Q: What does DFT (PBEsol) give for Mg substituting for Sc at the Σ11 (113)[1-10] symmetric tilt grain boundary in L12 Al3Sc (0.9 solute atoms per nm²) (remark: not checked against measurements)?
A: The segregation energy from the same sort of site in bulk Al3Sc (negative if bound) (most stable site) is -0.66 eV.